Formula, Symmetry, Method, Remark, Result
YScCu2O2Te2, P4mm, SevenNet-0+D3(BJ) (machine-learned potential), without LO-TO splitting, maximum zone-center phonon frequency (no LO-TO splitting) 458 cm^-1
Cd3SnTe4, "I-42m, No. 121", PET-OMAD-S (machine-learned potential), without LO-TO splitting, maximum zone-center phonon frequency (no LO-TO splitting) 146 cm^-1
Ga4Zn2InMgBa2, "C222, No. 21", DFT (PBEsol), -, volume 23.0 Å³/atom
RbNaMgO2, C2/c, evGW0@r²SCAN, -, calculated Eg 5.37 eV